cubic LiTiRuBi (No. 216)
functional: DFT (PBEsol)
conduction-band effective mass: 0.42 m₀